{"compound": "WMo3O8", "space_group": "R-3", "method": "MACE-MPA-0 (machine-learned potential)", "mean atomic volume [Å^3/atom]": 11.5}
{"compound": "In3B5N8", "space_group": "P3m1, #156", "method": "PBE+D3(BJ)", "mean atomic volume [Å^3/atom]": 11.4}
{"compound": "Si5C3", "space_group": "R3m, #160", "system": "external pressure of 1 GPa", "method": "PBE+D3(BJ)", "density of states N(E) averaged over approximately E_F ± 0.2 eV [states/eV per atom]": 0.289}
{"compound": "copper gallium selenide (CuGa5Se8)", "space_group": "P-42m, #111", "system": "-1.2% uniaxial deformation along [110]", "method": "DFT-LDA", "mean atomic volume [Å^3/atom]": 22.6}